We ran r²SCAN on CuAg8 (P-3m1) and found that its length of lattice vector a is 2.889 Å, its length of lattice vector c is 20.81 Å, its density is 10.22 g/cm³ and its mean nearest-neighbour distance is 2.820 Å.
When Pt4Pd2Ge3 (Amm2) (under uniaxial strain of +1% in the [010] direction) is calculated with GGA-PBEsol, the mean atomic volume is 15.1 Å³/atom.